Simulation summary

r2SCAN+rVV10//rev-vdW-DF2 predicts that the reaction H2* → 2 H* on Al-terminated Al3Ti(110) precovered with 8.6 I per nm² (1.4 nm² cell) (remark: the same calculation in rev-vdW-DF2 missed its lab check on clean surfaces' barriers; the layer has a lower arrangement that the search missed; the surface itself rearranges; counts from the reactant's rearranged layer; the top may be too high, as its layer is in a higher form than the reactant's; the search may have missed a lower arrangement of the layer; may include a further rebuilding of the surface; a lower path may have been missed; DFT didn't follow the whole path) has a transition-state energy referenced to the vapor-phase reactant of 1.26 eV.
optB88-vdW//rev-vdW-DF2 predicts that the elementary step SiH2I2* → SiH2I* + I* on NiSi(111) (Ni/Si termination, CO precoverage 8.6 nm⁻²) (1.16 nm² cell) (remark: the same calculation in rev-vdW-DF2 missed its lab check on clean surfaces' barriers; the layer rearranges into a higher form than its reference, and a lower one may exist) has a transition-state energy referenced to the vapor-phase reactant of 1.47 eV.
optB88-vdW//rev-vdW-DF2 predicts that the reaction Ru(CH2CHCHCH2)(CO)3* → Ru(CH2CHCHCH2)(CO)2* + CO* on Ru(0001) precovered with 10.1 H per nm² (1.59 nm² cell) (remark: the same calculation in rev-vdW-DF2 missed its lab check on clean surfaces' barriers; the search may have missed a lower arrangement of the layer) has a transition-state energy referenced to the vapor-phase reactant of -2.89 eV and a change in apparent activation energy relative to the clean surface, both measured from the gas phase of 0.42 eV.
optB88-vdW//rev-vdW-DF2 gives the reaction Si3H8* → SiH3SiH2SiH2* + H* on Si-terminated tetragonal WSi2(112) precovered with 14.5 F per nm² (1.24 nm² cell) (remark: the same calculation in rev-vdW-DF2 missed its lab check on clean surfaces' barriers; the layer has a lower arrangement that the search missed; the surface itself rearranges; counts from the reactant's rearranged layer; the top may be too high, as its layer is in a higher form than the reactant's; may include a further rebuilding of the surface) a transition-state energy referenced to the vapor-phase reactant of 1.20 eV.
r2SCAN+rVV10//rev-vdW-DF2 gives the dissociation of adsorbed SiH2Cl2 into adsorbed SiH2Cl and adsorbed Cl on the Si-terminated (10-12) surface of NbSi2 precovered with 9.1 Cl per nm² (1.53 nm² cell) (remark: the same calculation in rev-vdW-DF2 missed its lab check on clean surfaces' barriers; the layer has a lower arrangement that the search missed; the surface itself rearranges; counts from the reactant's rearranged layer; the top may be too high, as its layer is in a higher form than the reactant's; the search may have missed a lower arrangement of the layer; may include a further rebuilding of the surface; any barrier to entering the layer is left out; only an estimate, as no saddle converged) a transition-state energy referenced to the vapor-phase reactant of 1.60 eV.
r2SCAN+rVV10//rev-vdW-DF2 predicts that (CH3)2NNH2* dissociation to CH3N(CH2)NH2* and H* on the Ir(111) surface with 1.9 preadsorbed EtCp ligands per nm² (1.61 nm² cell) (remark: the same calculation in rev-vdW-DF2 missed its lab check on clean surfaces' barriers; any barrier to entering the layer is left out) has a transition-state energy referenced to the vapor-phase reactant of -0.76 eV.
optB88-vdW//rev-vdW-DF2 gives the reaction Mo(PhEt)2* → Mo(cyclo[C(CHCH3)CHCHCHCHCH])(PhEt)* + H* on Mo(321) precovered with 0.6 PhEt per nm² (1.67 nm² cell, PhEt: ethylbenzene) (remark: the same calculation in rev-vdW-DF2 missed its lab check on clean surfaces' barriers; any barrier to entering the layer is left out) a transition-state energy referenced to the vapor-phase reactant of -4.75 eV.
RPBE//rev-vdW-DF2 gives the reaction PtF6* → PtF5* + F* on Si-terminated PtSi(011) (axes b < a < c) precovered with 5.1 F per nm² (1.58 nm² cell) (remark: the barrier may be too high, as the path starts above the reactants' lowest state; the surface itself rearranges; the layer rearranges into a higher form than its reference, and a lower one may exist; a lower path, on which other bonds change too, may exist; any barrier to entering the layer is left out; further bonds break past the saddle) a transition-state energy referenced to the vapor-phase reactant of -2.32 eV.
r2SCAN+rVV10//rev-vdW-DF2 gives the reaction Rh(Me-amd)(CO)2* → Rh(Me-amd)(CO)* + CO* on Rh(111) precovered with 6.4 CH3 per nm² (1.57 nm² cell, Me-amd: N,N'-dimethylacetamidinate) (remark: the same calculation in rev-vdW-DF2 missed its lab check on clean surfaces' barriers; the saddle has no imaginary mode on a rigid slab; any barrier to entering the layer is left out; the slab's lower magnetic state isn't used) a transition-state energy referenced to the vapor-phase reactant of -2.80 eV.
optB88-vdW//rev-vdW-DF2 gives the reaction Ti(CH3)Cl3* → TiCl3* + CH3* on Si-terminated C54-TiSi2(111) precovered with 17.6 H per nm² (1.36 nm² cell) (remark: the same calculation in rev-vdW-DF2 missed its lab check on clean surfaces' barriers; the layer has a lower arrangement that the search missed; the barrier may be far too high, as the path may not begin at the reactant's lowest pose; the surface itself rearranges; the layer rearranges into a higher form than its reference, and a lower one may exist; the search may have missed a lower arrangement of the layer; may include a further rebuilding of the surface; only an estimate, as no saddle converged) a transition-state energy referenced to the vapor-phase reactant of 0.16 eV and a change in apparent activation energy relative to the clean surface, both measured from the gas phase of 1.09 eV.
r2SCAN+rVV10//rev-vdW-DF2 gives the reaction Mo(C6H6)2* → Mo(cyclo[CCHCHCHCHCH])(C6H6)* + H* on Si-terminated hexagonal MoSi2(10-11) (remark: the same calculation in rev-vdW-DF2 missed its lab check) a transition-state energy referenced to the vapor-phase reactant of -0.14 eV.
rev-vdW-DF2 predicts that the reaction Al(N(CH3)2)3* → Al(N(CH3)2)2* + N(CH3)2* on Al/Ni-terminated NiAl(110) precovered with 2.4 dmap per nm² (1.64 nm² cell, dmap: 1-dimethylamino-2-propoxide) (remark: this method missed its lab check on clean surfaces' barriers; the layer has a lower arrangement that the search missed; the surface itself rearranges; the layer rearranges into a higher form than its reference, and a lower one may exist; any barrier to entering the layer is left out) has a transition-state energy referenced to the vapor-phase reactant of -0.02 eV.